First-principles data

| crystal | space group | case | theory | remark | result |
|---|---|---|---|---|---|
| A15 Nb3Si | Pm-3n, No. 223 | relaxed using the r2SCAN functional | LAK + Boltzmann transport with a constant mean free path | not checked against measurements; the lattice has imaginary phonons at 295 K in one or more functionals | relative resistivity change in a transverse magnetic field (orbital effect, averaged over three axes, B times mean free path of 100 T nm) 2.9 %; relative resistivity change in a transverse magnetic field (orbital effect, averaged over three axes, B times mean free path of 1000 T nm) 52 %; longitudinal orbital magnetoresistance Δρ/ρ at Bℓ = 100 T nm, averaged over three axes 1.3 %; longitudinal orbital magnetoresistance Δρ/ρ at Bℓ = 1000 T nm, averaged over three axes 19 % |
| amorphous HfO2 with 6.7 OH/nm² | - | HCOOH adsorbed, A = 1.19 nm² per cell | r²SCAN+rVV10 | one patch of a glass that a learned potential made | adsorption-induced change in cell dipole moment, positive with the positive end outward 0.08 e Å; ZPVE contribution to the adsorption energy 0.01 eV; ΔS_ads^harm at 250 °C, 1 bar -171 J/(mol K) |
| Na–Bi pair (neutral atoms, isolated) | - | lowest electronic state found, classical scattering, repulsive part of the potential, vs. center-of-mass energy | scalar-relativistic CCSD(T) | not checked against measurements | momentum-transfer cross section at 100 eV 4.00 Å² |
| bare tungsten(110) | - | reaction [C8H18O3P]* + Mo(CO)6 → [C8H18O3P]Mo(CO)5* + CO at a full inhibitor layer of octylphosphonic acid (bound by OctPO3H2 → PC8H18O3* + ½ H2; 5.4 per nm²), less one molecule per cell,, supercell area 1.48 nm², p_gas = 10 Pa | transition-state theory on rev-vdW-DF2//r²SCAN+rVV10 | not checked against measurements; from a constrained structure, not a true saddle; the reference layer relaxed to a lower form; with estimated vibrations | log10(k/s⁻¹) from the adsorbed state at 250 °C -40.2 |
| low-density amorphous InGaZnO4 (5.24 g/cm³) | - | O atom (bonded to 1 In and 2 Ga; to 2 In and 2 Ga without the defect; 3.88 Å from the defect) at interstitial H (charge -1; as a hydroxyl; nearest metals In at 2.5 Å, In at 2.7 Å, Zn at 2.8 Å, In at 2.8 Å and In at 3.1 Å) | r²SCAN | such values missed their lab check; a learned potential made the glass; metals trap two of the electrons, and in HSE06 such forms are almost never as stable as charge +1; includes a lasting rearrangement of the glass | ¹⁷O quadrupolar coupling constant C_Q 5.65 MHz; quadrupole asymmetry parameter η 0.84 |
| second intermediate that forms as water, with the help of HF, splits the Si–N bond of the silicon nitride model cluster Si(NH2)2(OH)-NHSiH3 in aqueous solution | - | 3 further explicit waters, etchant at 1 mol/L, associative path; at this point: adduct | B3LYP-D4/C-PCM | - | Si–N distance to the leaving group 1.735 angstrom |
| TiO2 (rutile phase, 8-f.u. supercell, 3 Ti replaced with Te) | - | stress-free C2 structure, single quasirandom configuration, undistorted rutile axes chosen so that a ≤ b | PBEsol on r²SCAN+rVV10 geometries | not checked against measurements | average BEC of O along a -2.57 e; mean Born effective charge Z*bb of O -2.57 e; mean O Born charge Z* parallel to the c axis -3.62 e |
| an adlayer of N(CH3)2 on Si/Ti-terminated Ti5Si3(0001) | - | 1.44 nm² cell | optB88-vdW//rev-vdW-DF2 | not checked against measurements; the surface itself rearranges; a forced packing, past saturation; its magnetic state may differ from rev-vdW-DF2's | average formation energy ΔE_form per adsorbed species at 6.9 adsorbates/nm², with gaseous CH4, NH3 and H2 as references 1.85 eV |
| Si(100)-(2×1), with one H on each dimer atom | - | C atom (in C13H17HfO; bonded to 3 C and Hf; one of 2 alike) of the adsorbed product of the step Si-H* + Hf(MeCp)2Me(OMe) → Si-Hf(MeCp)2(OMe)* + CH4, coverage 0.85 per nm² | HSE06 ΔSCF on r²SCAN+rVV10 geometries | not checked against measurements; the product may have lower forms | core-level C 1s binding-energy shift (relative to C bonded to 3 C and Hf in gaseous Hf(MeCp)2Me(OMe)) -0.24 eV |
| reaction CoCp(CO)2(g) + 2 SiH3N(CH3)2(g) → CoSi2(s) + 2 CH3NCH2(g) + 5/2 C2H2(g) + 2 CO(g) + 4 H2(g) | - | - | optB88-vdW//rev-vdW-DF2 | this method missed its lab check, putting depositions too far uphill | ΔEel for the reaction 8.25 eV; ΔG at 200 °C with each gas at 1 bar 2.56 eV; ΔG at 300 °C with each gas at 1 bar 1.54 eV; ΔG at 400 °C with each gas at 1 bar 0.52 eV |
| the gas-phase dissociative ionization e⁻ + InHFCl → InFCl⁺ + H + 2 e⁻ | - | - | r²SCAN-D4//ωB97X-D3(BJ) | not checked against measurements | thermochemical onset at 0 K 11.38 eV |
| orthorhombic CaPtSi | Pnma, No. 62 | crystal structure from r2SCAN, cell edges b, a, c in order of increasing length | r²SCAN | - | ρλ along the a axis at constant λ 21.4 ×10⁻¹⁶ Ω m²; ρ₀λ product along b (constant mean free path approximation) 12.1 ×10⁻¹⁶ Ω m²; (ρ₀λ)_c, constant mean free path 16.8 ×10⁻¹⁶ Ω m²; ρ0λ from the directionally averaged conductivity in the constant-mean-free-path approximation 15.9 ×10⁻¹⁶ Ω m² |
| hcp Ru | P63/mmc | Cu on Ru's site next to a vacancy of Ru, in the lowest form on its migration path | r²SCAN | the same calculation in PBEsol missed its lab check | relaxation volume -5.0 Å^3 |
| AlN (aluminium nitride) | - | Li substituting for Al (LiAl), q = -2 | r²SCAN | - | Li off-site displacement Δr 0.01 angstrom |
| reaction Rh(acac)(cod)* + O* → Rh(acac)* + cyclo[CH(O)CH2CH2CHCHCH2CH2CH]* on Rh(211) | - | acac: acetylacetonate, cod: 1,5-cyclooctadiene | optB88-vdW//rev-vdW-DF2 | this method puts whole depositions too far uphill | ΔEr (each adsorbed species calculated separately) -0.24 eV |
| amorphous mixed oxide of indium, gallium and zinc in the atomic proportions 1:2:1 | - | O atom (bonded to 3 Ga; 2.68 Å from the defect) at an O vacancy (charge 0; the missing O was bonded to 2 Ga and 1 Zn; nearest metals Zn at 1.6 Å, Ga at 1.6 Å, Ga at 1.6 Å, Ga at 3.1 Å and Ga at 3.3 Å) | LAK on r²SCAN geometries | such values missed their lab check; a learned potential made the glass | ¹⁷O quadrupolar coupling constant C_Q 6.15 MHz |